Hf-site Y in O-enriched Mo(110)/m-HfO2(010)/Mo(110) (+5.6 O/nm²), in monoclinic HfO2, 10.5 Å from the outermost electrode layer at interface 2, site with 7 O nearest neighbours, areal density 9.4×10¹³ cm⁻² | DFT-r2SCAN (remark: one site in one model; not checked against measurements) | formation energy at the electrode's Fermi level (against hcp Y and hcp Hf): -0.29 eV
F on N's site in a stack of amorphous HfO2 between TiN(001) electrodes, in the electrode's outer plane at interface 1, at a site bonded to 5 Ti, 8.6×10¹³ per cm² | DFT-HSE06 (remark: one site in one model; not checked against measurements) | formation energy at the electrode's Fermi level (against F2 molecules and N2 molecules): -1.93 eV